Crystal  Space group  System  Theory  Mean outward NN displacement Δr around the defect [Å]  Maximum displacement of a host atom from its unrelaxed position [Å]
ordered Sn₀.₂₅Si₀.₇₅  #12  neutral tin vacancy defect, 32-atom cell  DFT-r2SCAN  -0.337  0.704